Calculated properties

r²SCAN+rVV10 gives a surface Cu atom (bonded to 8 Cu, and to Cl of the adsorbate; 0.1 Å above the adsorbate-free surface's top heavy atom) beside intact adsorbed MoO2Cl2 on bare Cu(100) (coverage 0.99 per nm²) (remark: at best metastable, as a reacted form is lower) a smallest bonded Cu–Cu distance of 2.47 Å, an upper end of the Cu–Cu bond-length range of 2.59 Å and a copper–chlorine bond distance to the adsorbate of 2.33 Å.